{"formula": "V2ZnHg3Ga2", "sg": "Fmmm, #69", "xc": "r2SCAN+SOC", "density of states within about 0.4 eV of the Fermi level [states/eV per atom]": 0.508, "energy of mixing from VZn2Ga and VHg2Ga in the P4/mmm structure [meV/atom]": 26.83}
{"formula": "RuPdGeSi", "sg": "Pmn21", "case": "(100) surface, 9.4 Å film", "xc": "DFT (r2SCAN)", "mean distance to the nearest neighbour [Å]": 2.400, "distance between the film's outermost nuclei [Å]": 7.946, "shortest distance between two atoms [Å]": 2.333}